First-principles data

Tl3YCl6 [C2] by r2SCAN+rVV10 -> energy above the ground-state hull 76 meV/atom, cohesive energy per atom 3.70 eV atom⁻¹, density 4.37 g/cc, spin-orbit-corrected formation energy per atom -1.722 eV atom⁻¹